Calculated properties

crystal & case & functional & remark & shortest Mo-Mo bond distance [angstrom] & largest bond length d(Mo–Mo) [angstrom] & interatomic distance of the Mo-P bond (substrate to adsorbate) [angstrom] \\
\hline
bare Mo(110) slab & surface Mo atom (bonded to 10 Mo, and to P of the adsorbate; level with the adsorbate-free surface's top heavy atom; one of 2 alike) beside reacted PCl3 (split into P (on Mo) and 3 × Cl (on Mo)), coverage 0.89 per nm² & r2SCAN+rVV10 & other products may be lower & 2.65 & 3.29 & 2.37 \\